Ni₂AuSn₄ (R3̄m), Zn on the Ni site, 1 in 8 by WC (remark: doubtful: it includes the strain energy of another functional's geometry) -> substitutional energy 0.8 eV